formula	space group	case	theory	result
AgCuHgSnTe4(123) slab	I-4	-	r2SCAN+rVV10	E_surf 0.45 J/m^2
Dy3S7Sc2(101) slab	C2/m	-	r2SCAN meta-GGA	E_vac − E_F 4.17 eV
Bi2MnTi4	I4/mcm	-	r2SCAN meta-GGA	magnetic moment per atom 0.14 μ_B/atom
Al2GeN4Zn	Pc	-	r2SCAN meta-GGA	bulk modulus B_0 199 GPa
CrNi2Te3	P21/m	-	r2SCAN+rVV10	exfoliation energy (E_exf) 24.31 meV/Å²
Au2Bi4Rb	P42/mnm	-	r2SCAN+rVV10	theoretical density 10.59 g/cc; decomposition energy (negative if stable) 48 meV per atom; cohesive energy E_c 2.79 eV per atom; density of states at the Fermi level 0.24 per eV per atom
mcconnellite (CrCuO2)	-	(01-12) surface plane	r2SCAN+U+rVV10	E_surf 1.39 J/m^2
tetragonal F4LiY	-	-	r2SCAN+rVV10	elongation of the equilibrium morphology 1.12; flatness of the equilibrium crystal shape 1; relative area of the most exposed facet family in the Wulff construction 54 %; ⟨γ⟩_Wulff 0.79 J/m^2; formation energy of a 5 nm nanoparticle -4.020 eV per atom; particle sphericity from the Wulff construction 0.94
LuN2Zr(10-14) slab	R-3m	-	r2SCAN meta-GGA	E_vac − E_F 1.85 eV
Cu2MgSSe3Si	Cm	-	r2SCANh	calculated smallest direct band-gap energy E_g,dir 2.18 eV; calculated band gap with SOC 2.15 eV; theoretical density 4.43 g/cc; decomposition energy (negative if stable) 5 meV per atom
AlCdSbTe	R3m	-	r2SCAN with spin-orbit coupling	split-off energy Δ_0 at the VBM in r²SCAN 0.726 eV; r²SCAN spin-splitting energy ΔE at the VBM 0.000 meV; r²SCAN linear spin-splitting constant α_VBM 0.02 eV Å; Rashba character of the spin texture around the valence band maximum in r²SCAN 0.00 %; spin splitting at the bottom of the conduction band with the r2SCAN meta-GGA 0.000 meV
Ba3Sn2O7	I4/mmm	-	HSE06 hybrid DFT	calculated band gap E_g 3.54 eV
Li5Pd5Sr2	Pmmm	-	r2SCAN meta-GGA	bulk modulus B_0 55 GPa
GeMn2	P63/mmc	-	r2SCAN meta-GGA	average volume per atom 14.4 A^3/atom
Tc3FeAl4	Pmma	-	r2SCAN meta-GGA	magnetic moment per atom 0.00 μ_B/atom
FeTe3V	P21/m	-	r2SCAN+rVV10	theoretical density 6.29 g/cc; decomposition energy (negative if stable) 65 meV per atom; cohesive energy E_c 3.78 eV per atom; density of states at the Fermi level 0.18 per eV per atom
Mo32OS63	P3m1	-	r2SCAN+rVV10	magnetic moment per atom 0.00 μ_B/atom
O3RhSm	Pnma	-	r2SCAN (on a learned potential's structures, which DFT didn't relax again where its forces were small, with any size correction from that potential's own relaxations)	E_m (Cu_i, lowest-barrier path) 0.709 eV
Mg4O5V	I4/m	-	r2SCAN+rVV10	bulk modulus B_0 175 GPa
Mg7O16Re	P1	-	PBE0	calculated band gap E_g 2.03 eV
Al48Ge11HfO96	C2/m	-	r2SCAN meta-GGA	calculated band gap E_g 4.71 eV
AlMgSi	Pnma	-	DFT (PBEsol)	magnetic moment per atom 0.00 μ_B/atom
Ni3S4Tl2	Fmmm	-	r2SCAN meta-GGA	formation energy from the elements -0.48 eV per atom
HgSiTe4Tl2(310) slab	I-42m	-	r2SCAN meta-GGA	E_surf 0.21 J/m^2